outward diffusion of N at the Rh(100) surface, the most weakly bound atom of an adsorbed layer of 5.2 N atoms/nm² (3 per cell), with the others left on the surface, from its most stable site up to 2.15 Å deep to that on the surface by rev-vdW-DF2 + harmonic transition-state theory (remark: not checked against measurements) -> lg(k/s⁻¹) at 200 °C 11.8, lg(k/s⁻¹) at 300 °C 12.0, lg(k/s⁻¹) at 400 °C 12.2
F diffusing outward at the Si-terminated (112) surface of MoSi2 (tetragonal), the most weakly bound atom of an adsorbed layer of 4.8 F atoms/nm² (4 per cell), with the others left on the surface, from its most stable site up to 2.15 Å deep to that on the surface by RPBE + harmonic transition-state theory on rescaled rev-vdW-DF2 geometries and vibrations (remark: not checked against measurements; a host atom moved far off its site; the highest saddle may be that of a move along the surface; the saddle leads to a state with a displaced host atom) -> lg(k/s⁻¹) at 200 °C 3.7, lg(k/s⁻¹) at 300 °C 5.4, lg(k/s⁻¹) at 400 °C 6.6